First-principles data

vacancy-compensated Nd-doped Pca2₁ ZrO₂, Nd on 12.5% of cation sites and vacancies on 3.12% of O sites (zero pressure, one Zr₂₈Nd₄O₆₂ SQS) was studied in HSE (remark: the polar phase is strongly distorted), where its mean static permittivity (at fixed strain) equals 29.6, its static permittivity along the long axis a (at fixed strain) equals 22.7, its static permittivity along b (at fixed strain) equals 30.4 and its static permittivity along the polar axis c (at fixed strain) equals 35.8.
polar orthorhombic (Pca21) ZrO2 with Ti on 6.25% of the cation sites ((001) film at +1% biaxial strain, one quasi-random Zr30Ti2O64 cell) was studied in DFT-LDA (remark: not checked against measurements), where its mean static permittivity (at fixed strain) equals 28.2, its static permittivity normal to the film (at fixed strain) equals 29.5, its mean optical permittivity equals 5.63, its static permittivity along the long axis a (at fixed strain) equals 23.5, its static permittivity along b (at fixed strain) equals 31.7 and its static permittivity along the polar axis c (at fixed strain) equals 29.5.
Within DFT-LDA, tetragonal (P42/nmc) HfO2 with Y on 6.25% of the cation sites and Ta on 6.25% of the cation sites (clamped to the polar phase's (001) plane at -2% biaxial strain, in its own lowest orientation, one quasi-random Hf28Y2Ta2O64 cell) (remark: the same calculation in r2SCAN+rVV10 missed its lab check; the tetragonal cell is distorted, and is tetragonal only on average) is found to have a mean static permittivity (at fixed strain) of 33.0, a static permittivity normal to the film (at fixed strain, with its fourfold axis along the film's normal) of 19.9, a lowest principal static permittivity (at fixed strain) of 19.6, a middle principal static permittivity (at fixed strain) of 34.7 and a highest principal static permittivity (at fixed strain) of 44.8.
Y/Ta co-substituted ZrO₂ (monoclinic, P21/c) with cation fractions of 6.25% and 6.25%, respectively (in-plane lattice fixed to the polar phase's (001) plane at 0% biaxial strain, most stable orientation of this phase, one Zr₂₈Y₂Ta₂O₆₄ special quasirandom structure) was studied in GGA-PBEsol (remark: not checked against measurements), where its mean static permittivity (at fixed strain) equals 21.0, its static permittivity normal to the film (at fixed strain, with its long axis along the film's normal and its twofold axis in the film's plane) equals 17.2, its mean optical permittivity equals 5.32, its lowest principal static permittivity (at fixed strain) equals 16.9, its middle principal static permittivity (at fixed strain) equals 22.6 and its highest principal static permittivity (at fixed strain) equals 23.5.